formula; symmetry; system; functional; remark; result
cubic diamond (C); -; magnesium-nitrogen pair (Mg_{C}–N_{C}), charge 0, spin 1/2, about Cs symmetry, nucleus: N with 3 C at 1.48 Å and 1 Mg at 1.80 Å, part of the defect, 3.04 Å from the atom with the most spin; PBEsol on HSE06 geometries; not a gapped ground state in this method; "¹⁴N Fermi contact hyperfine constant -1.06 MHz; ¹⁴N anisotropic hyperfine constant b (A∥ = a + 2b) 0.07 MHz; quadrupolar coupling constant CQ for nitrogen-14 -6.79 MHz; atomic spin population (Voronoi partitioning) 0.001 electrons"
wurtzite AlN; -; calcium-calcium pair (Ca_{Al}–Ca_{Al}), charge -1, spin 1/2, about Cs symmetry, nucleus: N with 4 Al at 1.88 to 1.91 Å, 2.89 Å from the atom with the most spin, mean of 2 alike; hybrid DFT (HSE06); -; "¹⁴N Fermi contact hyperfine constant 1.14 MHz; ¹⁴N anisotropic hyperfine constant b (A∥ = a + 2b) 1.08 MHz; quadrupolar coupling constant CQ for nitrogen-14 -0.31 MHz; quadrupolar asymmetry parameter ηQ 0.89; atomic spin population (Voronoi partitioning) 0.016 electrons; s-projected spin magnetization within the atom's PAW sphere 0.001 electrons"
Si2N2O; Cmc2_1; aluminum-nitrogen pair (Al_{Si}–N_{O}), charge 0, spin 1, about C1 symmetry, nucleus: N with 3 Si at 1.70 to 1.73 Å, 2.71 Å from the atom with the most spin; PBEsol on HSE06 geometries; -; "¹⁴N Fermi contact hyperfine constant 3.00 MHz; ¹⁴N anisotropic hyperfine constant b (A∥ = a + 2b) 1.94 MHz; quadrupolar coupling constant CQ for nitrogen-14 -1.64 MHz; atomic spin population (Voronoi partitioning) 0.074 electrons"
ordered Hf0.5Zr0.5O2; Pc; nitrogen-silicon pair (N_{O}–Si_{Hf}), polar orthorhombic phase, Hf and Zr in alternate (001) planes, charge +2, spin 1/2, on the O site with 2 Hf and 2 Zr at a mean 2.19 Å, about C1 symmetry, nucleus: N with 1 O at 1.36 Å, 1 Si at 1.81 Å and 1 Zr at 2.39 Å, part of the defect and with the most spin; r2SCAN on HSE06 geometries; in a test radical the isotropic part was over 25% off the all-electron value; "¹⁴N Fermi contact hyperfine constant 56.4 MHz; ¹⁴N anisotropic hyperfine constant b (A∥ = a + 2b) 38.5 MHz"
h-BN; P63/mmc; N on B's site next to O on N's site, at the measured lattice, charge 0, spin 1/2, about Cs symmetry, nucleus: N with 2 N at 1.39 Å, part of the defect and with the most spin; DD-PBE0 on HSE06 geometries; -; "¹⁴N Fermi contact hyperfine constant 42.9 MHz; ¹⁴N anisotropic hyperfine constant b (A∥ = a + 2b) 41.2 MHz; quadrupolar coupling constant CQ for nitrogen-14 4.61 MHz; atomic spin population (Voronoi partitioning) 0.681 electrons"
β-Si3N4; P63/m; Mg on Si's site next to P on Si's site, charge +1, spin 1, about C1 symmetry, nucleus: N with 2 Si at 1.74 Å and 1 Mg at 1.98 Å, with the most spin; PBEsol on HSE06 geometries; -; "¹⁴N Fermi contact hyperfine constant 6.75 MHz; ¹⁴N anisotropic hyperfine constant b (A∥ = a + 2b) 12.7 MHz; quadrupolar coupling constant CQ for nitrogen-14 3.28 MHz; atomic spin population (Voronoi partitioning) 0.533 electrons"
HfO2; Pca21; N on O's site next to Sc on Hf's site, charge +1, spin 1/2, on the O site with 3 Hf at a mean 2.10 Å, about C1 symmetry, nucleus: N with 1 O at 1.39 Å, 1 Sc at 2.08 Å and 1 Hf at 2.19 Å, part of the defect and with the most spin; DD-PBE0 on HSE06 geometries; the electron may be partly the host's own; "¹⁴N Fermi contact hyperfine constant 27.6 MHz; ¹⁴N anisotropic hyperfine constant b (A∥ = a + 2b) 39.7 MHz; quadrupolar coupling constant CQ for nitrogen-14 -7.35 MHz; atomic spin population (Voronoi partitioning) 0.772 electrons"
wurtzite GaN; -; iron-fluorine pair (Fe_{Ga}–F_{i}), charge -1, spin 5/2, about Cs symmetry, nucleus: N with 3 Ga at 1.88 to 1.96 Å and 1 Fe at 2.06 Å, 2.06 Å from the atom with the most spin; hybrid DFT (HSE06); -; "¹⁴N Fermi contact hyperfine constant 6.22 MHz; ¹⁴N anisotropic hyperfine constant b (A∥ = a + 2b) 1.33 MHz; quadrupolar coupling constant CQ for nitrogen-14 -1.01 MHz; quadrupolar asymmetry parameter ηQ 0.50; atomic spin population (Voronoi partitioning) 0.156 electrons; s-projected spin magnetization within the atom's PAW sphere 0.012 electrons"
θ-Al2O3; -; nitrogen-hydrogen pair (N_{O}–H_{i}), charge +1, spin 1/2, on the O site with 3 Al at a mean 1.79 Å, about C1 symmetry, nucleus: N with 3 Al at 1.82 to 1.91 Å, part of the defect and with the most spin; DD-PBE0 on HSE06 geometries; this charge is never the stable one; "¹⁴N Fermi contact hyperfine constant 26.3 MHz; ¹⁴N anisotropic hyperfine constant b (A∥ = a + 2b) 40.3 MHz; quadrupolar coupling constant CQ for nitrogen-14 5.63 MHz; atomic spin population (Voronoi partitioning) 0.867 electrons"
monoclinic ZrO2; -; nitrogen-scandium pair (N_{O}–Sc_{Zr}), charge +1, spin 1/2, on the O site with 3 Zr at a mean 2.09 Å, about C1 symmetry, nucleus: N with 1 O at 1.38 Å, 1 Sc at 2.13 Å and 1 Zr at 2.25 Å, part of the defect and with the most spin; PBEsol on HSE06 geometries; -; "¹⁴N Fermi contact hyperfine constant 20.3 MHz; ¹⁴N anisotropic hyperfine constant b (A∥ = a + 2b) 35.7 MHz; quadrupolar coupling constant CQ for nitrogen-14 -6.68 MHz; atomic spin population (Voronoi partitioning) 0.712 electrons"